{"compound": "(001)-oriented orthorhombic Nb5Ru6Pd surface", "space_group": "Immm, no. 71", "system": "6.4 Å film", "method": "r2SCAN+SOC", "vacuum work function [eV]": 4.71}